Calculations on ordered ZnSe$_{0.5}$Te$_{0.5}$ (R3m, #160) ((0001)-plane biaxial strain: -3%) with PBEsol yield an atomic volume of 24.0 Å^3/atom.
With MEAM (force field), we obtain for Ni5 Pt1 (P2/m, #10) (uniaxially strained by +1.5% along [010]) an atomic volume of 11.8 Å^3/atom.